Zr<sub>3</sub>N (zirconium nitride) (space group R-3c), compare: mixture by DFT (LDA) → volume V calculated within the local density approximation (LDA) 17.26 Å³/atom, formation energy in the local density approximation -1.108 eV/atom